formula  system  theory  remark  result
Si(110) grown on InGaSb2(100) [zincblende (110)]  -  r2SCAN+rVV10  -  interfacial work of separation 1.59 J/m2; minimum distance across the interface d_min 2.39 Å; interface dipole barrier 0.58 eV
BiOBr/MoTe2 van der Waals heterostructure  -  r2SCAN+rVV10 with HSE06 band edges  -  E_c(BiOBr) - E_c(MoTe2) -1.125 eV
film of Zr5Si3 on AlGaSb2(001)  -  r2SCAN with HSE06 band edges  this method failed a lab check: a barrier's change between two contacts on one III–V crystal; this method failed a lab check: a barrier's change between two nitrides or other such compounds on Si or Ge  n-type Schottky barrier height 0.52 eV; p-type Schottky barrier height 0.33 eV
amorphous SiO2 on top of single-layer MoSe2  -  r2SCAN with hybrid band edges  a learned potential made the glass; this method failed its lab check  E_c(SiO2) - E_c(MoSe2) 2.785 eV; E_v(MoSe2) - E_v(SiO2) 5.245 eV
trigonal La2O3(0001) grown on hexagonal ZnS(0001)A [4H polytype]  -  r2SCAN+rVV10  -  interfacial work of separation 0.94 J/m2; minimum distance across the interface d_min 1.99 Å; interface dipole barrier -1.52 eV
amorphous Zr1O1.22N0.52 on Si  -  dielectric-dependent PBE0  a learned potential made the glass; this method failed its lab check  computed insulator band gap 3.942 eV
film of TaNi3 on 4H-SiC(0001)  -  r²SCAN  -  specific interfacial energy 1.55 J/m2
As in place of Si at the interface of Sc3Si5(11-20) on Si(001)  1.12×10¹⁴ per cm²  HSE06  an idealized interface; the same calculation in r2SCAN failed its lab check  substitutional impurity energy in the bulk of the silicon, referenced to the principal interfacial site 1.40 eV; E_rel (substitutional, Si atomic layer 3, main interface site = 0) 0.91 eV; site energy for Si-site substitution in the third atomic plane of Sc3Si5 (referenced to the main interfacial site) 0.00 eV; energy for Si-site substitution in the Sc3Si5 interior with respect to the main interfacial site 0.37 eV
amorphous SiO2/largely crystalline HfO2 with an oxide layer of 50% Ca and 50% Ga  -  r²SCAN  a learned potential made the glass  shift in threshold voltage -0.454 V; added stack thickness Δt 1.997 Å; energy per cation with respect to the bulk crystalline oxide -0.291 eV
interstitial O at the TiSi(010)/Si(110) interface  1.59 × 10¹⁴ atoms per square centimeter  r²SCAN  a nearly equal site gives another shift; the contact is strongly strained; an idealized interface; this method failed its lab check  segregation energy from bulk Si -0.38 eV; E(solute at interface) − E(solute in bulk TiSi) -1.69 eV; transfer energy from bulk Si to bulk TiSi 1.31 eV
film of HfRh on β-Ga2O3(001)  -  r2SCAN with HSE06 band edges  this method failed its lab check  n-type Schottky barrier height -0.08 eV; p-type Schottky barrier height 4.26 eV
amorphous Dy0.8Zr0.2O1.6 on top of GaN  -  r²SCAN  a learned potential made the glass  gate dielectric density 7.781 g/cm^3; high-frequency dielectric constant of the insulator 4.017
YCu2 on 4H-SiC(000-1)  -  r²SCAN  -  specific interfacial energy 1.11 J/m2
P42/nmc ZrO2(101) on R-3m Bi2Te2S(0001)  -  r2SCAN+rVV10 with HSE06 band edges  -  E_v(ZrO2) - E_v(Bi2Te2S) -2.64 eV
R-3m TlBiS2(0001) on Fm-3m Na2S(111)  -  r2SCAN+rVV10  -  interfacial work of separation 0.32 J/m2; minimum distance across the interface d_min 2.74 Å; interface dipole barrier 1.16 eV
InSb0.4375As0.5625/Zn0.5625Cd0.4375S0.0625Te0.9375 heterojunction on InSb0.4375As0.5625(110)  -  HSE06 with spin–orbit coupling  a layer has next to no gap  E_v(InSb0.4375As0.5625) - E_v(Zn0.5625Cd0.4375S0.0625Te0.9375) 0.493 eV; computed energy gap of InSb0.4375As0.5625 0.020 eV; computed energy gap of Zn0.5625Cd0.4375S0.0625Te0.9375 1.463 eV